First-principles data

Crystal  Case  Functional  Wiberg bond index (WBI) between In and Cl  In–OH₂ bond order (Wiberg)
water-solvated [InCl₃(H₂O)₃] complex  dist. oct., spin mult. 1  ωB97M-V/SMD//B3LYP-D4 with no outer waters  0.65  0.23